Simulation summary

the reaction CHNH2* → CHNH* + H* on Al-terminated D023-ZrAl3(110)
functional: optB88-vdW//rev-vdW-DF2
remark: not checked against measurements
energy change of the surface reaction, each species adsorbed on its own: -0.59 eV

surface step CpIr(cod)* + O* → CpIr(cyclo[CCH₂CH₂CHCHCH₂CH₂CH])* + OH* on the Ir(211) surface, cod: 1,5-cyclooctadiene
functional: r2SCAN+rVV10//rev-vdW-DF2
remark: this method puts whole depositions too far uphill; an adsorbate's ring lies on the surface, and has nearly left its metal
energy change of the surface reaction, each species adsorbed on its own: -1.28 eV

reaction CN* → C* + N* on Al/Cu-terminated η2-CuAl(001) (axes b < c < a)
functional: rev-vdW-DF2
remark: not checked against measurements
energy change of the surface reaction, each species adsorbed on its own: 0.90 eV

hydrogen loss from adsorbed SiH₃CH₂CHCH₂ (SiH₃CH₂CHCH₂* → SiH₂CH₂CHCH₂* + H*) on the Ni/Si-terminated NiSi(010) slab with bulk axes b < a < c
functional: rev-vdW-DF2
remark: not checked against measurements
energy change of the surface reaction, each species adsorbed on its own: -0.35 eV